DFT results

monoclinic NbVO2F6(010) surface in Cm | HSE06, as a correction to r2SCAN+rVV10 | HSE06-calculated ionization energy (IE) 10.97 eV | electron affinity χ of the lowest-energy surface calculated with HSE06 6.60 eV